1. alluaudite-type NaCo₃(HAsO₄)₂(AsO₄): r²SCAN+U effective electron mass at 17° to the ab-plane normal 0.40 mₑ, b-axis electron effective mass 0.41 mₑ, electron effective mass along a direction 17° from [100] 0.45 mₑ